Simulation summary

At the LDA on r2SCAN+rVV10 geometries level, a free-standing HfO₂ slab (parent phase: polar orthorhombic Pca21, orientation: (010), cation layers: 6) (polar axis c, 2×1 cell, bare, doped with 1 Ti for Hf per 53 Å² cell, dopants in the middle layers) (remark: not checked against measurements; its sign can depend on which middle layer the dopants took) shows a change on doping in the vacuum-level step (face with the higher vacuum level before doping minus face with the lower vacuum level before doping) of 0.02 eV.
At the PBEsol on r2SCAN+rVV10 geometries level, a free-standing Hf₀.₅Zr₀.₅O₂ slab (parent phase: polar orthorhombic Pca21, orientation: (001), cation layers: 6) (polar axis c, Hf and Zr in alternate planes, 1×2 cell, with 2 × (OH⁻ added on the positive face and H⁺ added on the negative face), doped with 1 Be for Hf and 1 O vacancy per 53 Å² cell, dopants in the middle layers) (remark: not checked against measurements; the doped film is only metastable; includes a rearrangement of a face; sensitive to the arrangement of H; its sign can depend on which middle layer the dopants took) shows a change on doping in the vacuum-level step (polarization's positive face minus polarization's negative face) of 0.67 eV.
At the r2SCAN+rVV10 level, a free-standing HfO₂ slab (parent phase: polar orthorhombic Pca21, orientation: (111), cation layers: 6) (polar axis c, with 1 × (OH⁻ added on the positive face and H⁺ added on the negative face), doped with 2 Al for Hf and 1 O vacancy per 45 Å² cell, dopants in the outermost cation layer at the polarization's positive face) (remark: not checked against measurements; includes a lasting rearrangement of the host; sensitive to the arrangement of H) shows a change on doping in the vacuum-level step (polarization's positive face minus polarization's negative face) of 0.29 eV.